- P2Te2O9 in Cc: a photodiode's simulation (drift-diffusion, with HSE06's gap and AMSET on r²SCAN's bands) photodiode 3 dB bandwidth 0.22 GHz, efficiency-bandwidth product 0.14 GHz, photocurrent density at saturation 113.1 A/cm², quantum efficiency η at λ = 248 nm 66 %
- cubic actinium gallium oxide (AcGaO3) in Pm-3m, no. 221: a photodiode's simulation (drift-diffusion, with HSE06's gap and AMSET on r²SCAN's bands) (remark: for evenly absorbed light, since the calculation absorbs none) photodiode 3 dB bandwidth 2.36 GHz, photocurrent density at saturation 2249.9 A/cm²
- wurtzite-stannite Cu2HgGeS4: a photodiode's simulation (drift-diffusion, with HSE06's gap and carriers and r²SCAN's spectrum) photodiode 3 dB bandwidth 3.29 GHz, efficiency-bandwidth product 2.24 GHz, photocurrent density at saturation 846.2 A/cm², quantum efficiency η at λ = 980 nm 68 %
- orthorhombic Al2Se2S in Imm2, no. 44: a photodiode's simulation (drift-diffusion, with HSE06's gap and AMSET on r²SCAN's bands) photodiode 3 dB bandwidth 5.57 GHz, efficiency-bandwidth product 5.57 GHz, photocurrent density at saturation 281.3 A/cm², quantum efficiency η at λ = 193 nm 100 %
- BaCuScS3 in Cmcm: a photodiode's simulation (drift-diffusion, with HSE06's gap and AMSET on r²SCAN's bands) (remark: for evenly absorbed light, since the calculation absorbs none) photodiode 3 dB bandwidth 5.90 GHz, photocurrent density at saturation 2446.9 A/cm²
- Ag2Ga2TeSe3 in C2: a photodiode's simulation (drift-diffusion, with HSE06's gap and carriers and r²SCAN+rVV10's spectrum) photodiode 3 dB bandwidth 28.31 GHz, efficiency-bandwidth product 4.41 GHz, photocurrent density at saturation 8175.2 A/cm²
- tetragonal silver indium telluride (AgIn5Te8) in P-42m, no. 111: a photodiode's simulation (drift-diffusion, with HSE06's gap and AMSET on r²SCAN's bands) photodiode 3 dB bandwidth 12.14 GHz, efficiency-bandwidth product 12.14 GHz, photocurrent density at saturation 882.4 A/cm², quantum efficiency η at λ = 670 nm 100 %
- monoclinic OsSbSe in P21/c, no. 14: a photodiode's simulation (drift-diffusion, with HSE06's gap and AMSET on r²SCAN's bands) (remark: for evenly absorbed light, since the calculation absorbs none) photodiode 3 dB bandwidth 1.16 GHz, photocurrent density at saturation 491.4 A/cm²
- orthorhombic lead aluminum sulfide (PbAl2S4) in Cccm, no. 66: a photodiode's simulation (drift-diffusion, with HSE06's gap and AMSET on r²SCAN's bands) photodiode 3 dB bandwidth 0.98 GHz, efficiency-bandwidth product 0.98 GHz, photocurrent density at saturation 215.6 A/cm², quantum efficiency η at λ = 213 nm 100 %
- orthorhombic lithium metasilicate in Cmc21, no. 36: a photodiode's simulation (drift-diffusion, with HSE06's gap and AMSET on r²SCAN's bands) (remark: for evenly absorbed light, since the calculation absorbs none) photodiode 3 dB bandwidth 0.90 GHz, photocurrent density at saturation 158.6 A/cm²
- TlLaS2 in R-3m: a photodiode's simulation (drift-diffusion, with HSE06's gap and AMSET on r²SCAN's bands) (remark: for evenly absorbed light, since the calculation absorbs none) photodiode 3 dB bandwidth 2.31 GHz, photocurrent density at saturation 1397.4 A/cm²
- BiSbSe3 in Pnma: a photodiode's simulation (drift-diffusion, with HSE06's gap and AMSET on r²SCAN's bands) photodiode 3 dB bandwidth 5.50 GHz, efficiency-bandwidth product 5.50 GHz, photocurrent density at saturation 3262.3 A/cm²
- Na2Zn11Mo12O48 in P1: a photodiode's simulation (drift-diffusion, with HSE06's gap and AMSET on r²SCAN's bands) photodiode 3 dB bandwidth 0.08 GHz, efficiency-bandwidth product 0.08 GHz, photocurrent density at saturation 6.6 A/cm², quantum efficiency η at λ = 193 nm 100 %
- stibnite (antimony trisulfide): a photodiode's simulation (drift-diffusion, with HSE06's gap and AMSET on r²SCAN's bands) photodiode 3 dB bandwidth 6.06 GHz, efficiency-bandwidth product 6.06 GHz, photocurrent density at saturation 5254.8 A/cm², quantum efficiency η at λ = 405 nm 100 %
- orthorhombic LiGe2N3 in Cmc21, no. 36: a photodiode's simulation (drift-diffusion, with HSE06's gap and AMSET on r²SCAN's bands) (remark: for evenly absorbed light, since the calculation absorbs none) photodiode 3 dB bandwidth 1.69 GHz, photocurrent density at saturation 287.1 A/cm²
- triclinic antimony thiophosphate in P-1, no. 2: a photodiode's simulation (drift-diffusion, with HSE06's gap and AMSET on r²SCAN's bands) photodiode 3 dB bandwidth 0.35 GHz, efficiency-bandwidth product 0.35 GHz, photocurrent density at saturation 29.5 A/cm², quantum efficiency η at λ = 355 nm 100 %